First-principles data

tetragonal Ba2SrSc2O6 in I4/mmm | r2SCAN meta-GGA | E_f: -3.36 eV per atom
rhombohedral GaGeS in R-3m | r2SCAN meta-GGA | E_f: -0.47 eV per atom
hexagonal CsSn(CO3)F in P-6m2 | DFT (PBE) | E_f: -1.73 eV per atom
Li4P2S6 in P-31m | HSE06+D3 | E_f: -1.06 eV per atom
KI in Pm-3m | r²SCAN+rVV10 | E_f: -1.65 eV per atom [expt.: KI (NaCl type, Fm-3m): formation enthalpy = -327.6 kJ/mol (298 K)]
SrIrAs in P213 | r2SCAN meta-GGA | E_f: -0.90 eV per atom
monoclinic IrPoI in C2/m | r²SCAN+rVV10 | E_f: -0.08 eV per atom
orthorhombic LuIrGe in Pnma | r²SCAN+rVV10 | E_f: -1.03 eV per atom
monoclinic KPtTl in P2_1/m, spin-restricted | r2SCAN meta-GGA | E_f: -0.26 eV per atom
T2-MgAl2C2 | r2SCAN meta-GGA | E_f: -0.19 eV per atom
rhombohedral CaSiF6 in R3 | r2SCAN meta-GGA | E_f: -3.70 eV per atom [expt.: CaSiF6 (tetragonal): formation enthalpy = -2824 kJ/mol (298.15 K)]
tetragonal TbZrSb in I4/mmm | r²SCAN+rVV10 | E_f: -0.96 eV per atom
monoclinic La2C3 in C2/m | r²SCAN+rVV10 | E_f: -0.30 eV per atom
Th2SiP in R-3m | r2SCAN meta-GGA | E_f: -1.23 eV per atom
monoclinic NiBi6Br in C2/m | r²SCAN+rVV10 | E_f: -0.09 eV per atom
orthorhombic CaCuScS3 in Cmcm | r2SCAN meta-GGA | E_f: -1.81 eV per atom
orthorhombic PbLa2S4 in P222_1 | r²SCAN+rVV10 | E_f: -2.00 eV per atom
Li2PdIn in F-43m | DFT-LDA | E_f: -0.54 eV per atom
Mg4Al4Si3 in Immm | r2SCAN meta-GGA | E_f: 0.12 eV per atom
orthorhombic BeTeO4 in C222_1 | r2SCAN meta-GGA | E_f: -1.47 eV per atom
hexagonal RbTe in P-62m | r2SCAN meta-GGA | E_f: -1.02 eV per atom
orthorhombic BaCuInSe3 in Cmcm | r2SCAN meta-GGA | E_f: -1.12 eV per atom
triclinic Bi2HgSnF5 in P-1 | r2SCAN meta-GGA | E_f: -1.87 eV per atom
cubic LiPd2Sn in Fm-3m | r2SCAN meta-GGA | E_f: -0.64 eV per atom
orthorhombic Ba3Au2O6 in Pmmm | r2SCAN meta-GGA | E_f: -1.83 eV per atom
Hg2InNbS2 in P-6m2 | r²SCAN+rVV10 | E_f: -0.64 eV per atom
rhombohedral Ba2MgCd3 in R-3m | r²SCAN+rVV10 | E_f: -0.27 eV per atom
corundum-type Mg4Ta2O9 | r2SCAN meta-GGA | E_f: -3.11 eV per atom
K2TeSe2 in Pmmn | r2SCAN meta-GGA | E_f: -0.96 eV per atom
monoclinic Ca3PtO4 in C2/m | r²SCAN+rVV10 | E_f: -2.53 eV per atom
hexagonal InSn5Ta2S4 in P-6m2 | r²SCAN+rVV10 | E_f: -0.59 eV per atom
AgZn2GaTe4 in I-42m | r²SCAN+rVV10 | E_f: -0.41 eV per atom